Calculated properties

1. C14H10N6 in P-1, no. 2: r2SCAN+rVV10 nearest neighbours (C–H) 1.08 Å, nearest neighbours (C–N) 1.16 Å, nearest neighbours (N–N) 1.31 Å, nearest neighbours (C–C) 1.38 Å
2. Ti17O24N6 in C2: r2SCAN+U bulk modulus 179 GPa
3. Li2PaUO6 in R-3, no. 148: HSE06 calculated band gap 3.83 eV
4. europium monotelluride (EuTe) in Pm-3m, no. 221: r2SCAN+rVV10 band centre from the Fermi level (filled shells, Te 5p) -2.99 eV
5. Li6CrF12 in R-3, no. 148: r2SCAN formation energy -2.72 eV per atom
6. BaRu2Sn2B in P4/mmm, 99Ru Mössbauer spectrum: r2SCAN isomer shift against Ru metal (Ru) -0.49 mm/s, quadrupole coupling (Ru) 0.31 mm/s, field gradient Vzz (Ru) 3.96 ×10²¹ V/m², field gradient's asymmetry (Ru) 0.86
7. DCPA (CaHPO4) in P1, no. 1: HSE06 calculated band gap 7.38 eV
8. CaFe3F9 in P21/m: r2SCAN+U gap slope with pressure -8.4 meV/GPa, calculated gap slope with log volume 0.59 eV, calculated least direct gap slope with log volume 0.54 eV, log moment slope with log volume 0.02, hydrostatic bulk modulus 70.1 GPa
9. Sr2Ge2Sb in P4/mbm, no. 127: r2SCAN+rVV10 quadrupole coupling size (Ge) 54.5 MHz, highest NQR line (Ge) 8.89 MHz, field gradient Vzz (Sb) -36.7 ×10²¹ V/m², field gradient's asymmetry (Sb) 0.00, quadrupole coupling size (Sb) 482 MHz, highest NQR line (Sb) 145 MHz
10. ZrPd5Si in P4/mmm, no. 123: r2SCAN mean Bader basin volume (Zr) 12.4 Å³, mean Bader basin volume (Pd) 17.3 Å³, mean Bader basin volume (Si) 10.6 Å³
11. C20H22Cl2CuN2O2 in P-1, no. 2: r2SCAN+rVV10 volume 9.3 Å³ per atom
12. Sr3RhN3 in P63/m, no. 176: r2SCAN states at the Fermi level 0.45 per eV per atom
13. Ba2InGa4Al3 in P-4m2: r2SCAN shear modulus 35.6 GPa, Young's modulus 87.3 GPa, Poisson ratio 0.23, density 5.29 g/cm³, hydrostatic bulk modulus 53.3 GPa, universal anisotropy index 0.09
14. CaPtGe2 in Immm, no. 71: r2SCAN plasma frequency 3.67 eV, rms Fermi velocity 5.88 ×10⁵ m/s, resistivity times mean free path 23.0 ×10⁻¹⁶ Ω m², lowest plasma frequency 2.52 eV, highest plasma frequency 4.80 eV, resistivity times mean free path along best axis 14.6 ×10⁻¹⁶ Ω m²
15. Mn3Sb(PO4)6 in R3, no. 146: r2SCAN+U magnetisation 0.056 T, spin polarisation at Fermi level 94 %
16. Na3In2(PO4)3 in C2/c: r2SCAN electron mass (at 5° from c) 0.44 m_e, electron mass (along b) 0.45 m_e, electron mass (at 5° from the normal to the bc plane) 0.55 m_e
17. CeU3Np2S6 in C2/m, no. 12: r2SCAN magnetic moment 0.10 μB per atom
18. AlB2-type hafnium diboride: r2SCAN interband ε2 (3 eV) 15, interband ε2 (5 eV) 8.1
19. GdMoO5 in P21/c: r2SCAN largest spin moment within a sphere 6.85 μB, best other order less best altermagnet -0.9 meV per magnetic atom
20. LaMgMnSi2 in I-4m2, no. 119: r2SCAN formation energy -0.56 eV per atom
21. AgFe3(CO3)4 in R32, no. 155: r2SCAN+U formation energy -1.47 eV per atom
22. Zr6BSb2 in P-62m, no. 189: r2SCAN quadrupole coupling size (Sb) 7.16 MHz, highest NQR line (Sb) 2.15 MHz
23. Pd2CuZn6 in P6/mmm, no. 191: r2SCAN nearest neighbours (Zn–Zn) 2.42 Å, nearest neighbours (Cu–Cu) 2.69 Å, nearest neighbours (Pd–Pd) 2.69 Å
24. Sr2FeHfO6 in P4/mmm, no. 123: r2SCAN+U highest NQR line (Hf) 499 MHz